[r2SCAN+rVV10] YNi₄Be (P6̄m2): density = 7.26 g/cm³, cohesive energy = 4.97 eV/atom, states at Fermi level = 0.801 per eV per atom
[DFT-r2SCAN] KNaB2O4 (P1): density = 2.42 g/cm³, energy above competing phases = 18 meV/atom, cohesive energy = 5.64 eV/atom
[DFT-r2SCAN] BiSbO₃ (Pna2₁): density = 7.09 g/cm³, cohesive energy = 4.03 eV/atom
[DFT-PBEsol] ScPd₅Be₂ (I4/mmm): density = 9.38 g/cm³, states at Fermi level = 0.34 per eV per atom
[r2SCAN+rVV10] Lu₂H₃Br₂ (R3̄m): density = 7.75 g/cm³, energy above competing phases = 191 meV/atom, cohesive energy = 3.83 eV/atom, states at Fermi level = 0.36 per eV per atom
[optB86b-vdW] Li2PdPt (P-6m2): density = 9.56 g/cm³, energy above competing phases = 0 meV/atom, states at Fermi level = 0.31 per eV per atom
[DFT-r2SCAN] MgBe₂N₂ (P3̄m1): density = 3.09 g/cm³, energy above competing phases = -93 meV/atom, cohesive energy = 4.99 eV/atom
[DFT-r2SCAN] Li3IrGe (R3m): density = 6.85 g/cm³, energy above competing phases = -4 meV/atom, cohesive energy = 3.55 eV/atom, states at Fermi level = 0.32 per eV per atom
[DFT-PBEsol] HfZr₃Sb₂ (P4̄m2): density = 8.83 g/cm³, states at Fermi level = 0.62 per eV per atom
[r2SCAN+rVV10] LiLaS₂ (P3m1): density = 3.46 g/cm³, energy above competing phases = 87 meV/atom, cohesive energy = 5.07 eV/atom
[r2SCAN+rVV10] TlScSe₂ (R3̄m): density = 6.59 g/cm³, energy above competing phases = -45 meV/atom, cohesive energy = 4.45 eV/atom
[DFT-r2SCAN] Li₂NiSi₂ (I4₁/amd): density = 3.28 g/cm³, energy above competing phases = 86 meV/atom, cohesive energy = 3.72 eV/atom, states at Fermi level = 0.33 per eV per atom
[DFT-r2SCAN] Mg₅CuSn₃ (P3m1): density = 4.09 g/cm³, energy above competing phases = 112 meV/atom, cohesive energy = 2.59 eV/atom, states at Fermi level = 0.25 per eV per atom
[DFT-r2SCAN] potassium tricyanomethide (R3̄c): density = 1.62 g/cm³, energy above competing phases = 284 meV/atom, cohesive energy = 5.62 eV/atom
[DFT-r2SCAN] hafnium monosulfide (P6₃/mmc): density = 10.06 g/cm³, cohesive energy = 6.05 eV/atom, states at Fermi level = 0.239 per eV per atom
[DFT-r2SCAN] NbBeB (P6̄m2): density = 6.20 g/cm³, cohesive energy = 6.19 eV/atom, states at Fermi level = 0.08 per eV per atom